clean Mo(110) vs. a-Si3N4, σ(NH2) = 4.3 nm⁻², σ(NH) = 4.3 nm⁻², initial uptake of MoO2Br2 after the inhibitor aniline (100 Pa; a full layer wherever it stays), precursor at 10 Pa / transition-state theory on rev-vdW-DF2//r2SCAN+rVV10 (no better than guessing on published processes) (remark: this method missed its lab check on sticking probabilities; first steps on ideal surfaces, not a film's selectivity; one patch of a glass that a learned potential made; the slab has a lower form; this approach missed its lab check on selectivity) / log10[uptake rate on Mo(110) / uptake rate on Si3N4] at 250 °C -11.8 / log10[uptake rate on Mo(110) / uptake rate on Si3N4] at 400 °C -10.3 / log10[uptake rate on Mo(110) / uptake rate on Si3N4] at 550 °C -9.0